First-principles data

Formula  Space group  System  Method  Remark  Result
Cu2InGaO4  C2/m  -  DFT-r2SCAN  -  shortest Ga–neighbor distance in the first coordination shell 1.980 Å; first-shell Ga bond distance (max.) 2.035 Å
In3GaN4  Pm, monoclinic  -  DFT-PBE  -  shortest Ga–neighbor distance in the first coordination shell 1.974 Å; first-shell Ga bond distance (max.) 2.059 Å
In4GaAl3N8  Cm, monoclinic  -  DFT-PBE  -  shortest Ga–neighbor distance in the first coordination shell 1.978 Å; first-shell Ga bond distance (max.) 2.118 Å
YSc5GaN7  Cm  -  DFT-PBEsol  -  shortest Ga–neighbor distance in the first coordination shell 2.091 Å; first-shell Ga bond distance (max.) 2.195 Å
InGa4AlN6  Cm  -  DFT-PBEsol  -  shortest Ga–neighbor distance in the first coordination shell 1.921 Å; first-shell Ga bond distance (max.) 2.003 Å
In2Ga4Se3S3  -  2D sheet, +6% uniaxial strain along a shortest lattice vector, other dimensions held  DFT-PBEsol  doubtful  shortest Ga–neighbor distance in the first coordination shell 2.315 Å
monoclinic GaAlO3  C2/m, monoclinic  -  DFT-PBEsol  -  shortest Ga–neighbor distance in the first coordination shell 1.938 Å; first-shell Ga bond distance (max.) 2.070 Å
InGaS3  C2/m, monoclinic  -  DFT-PBE  -  shortest Ga–neighbor distance in the first coordination shell 2.296 Å; first-shell Ga bond distance (max.) 2.348 Å